Simulation summary

Ru (0001), bare, H2O adsorbed on a full inhibitor layer of 1,3-dimethylimidazol-2-ylidene (bound by IMe → C5H7N2* + ½ H2; 3.8 per nm²), supercell area of 1.57 nm²
functional: transition-state theory on optB88-vdW//r2SCAN+rVV10
remark: r2SCAN+rVV10 missed its lab check on layers' densities and losses; may be too slow, as its settled product isn't used
activation energy for molecular desorption from the Arrhenius equation at 250 °C: 0.39 eV
log10 of the rate constant for non-dissociative desorption in s⁻¹ at 150 °C: 10.5
log10 of the rate constant for non-dissociative desorption in s⁻¹ at 250 °C: 11.4
log10 of the rate constant for non-dissociative desorption in s⁻¹ at 350 °C: 12.0
log10 of the rate constant for non-dissociative desorption in s⁻¹ at 450 °C: 12.4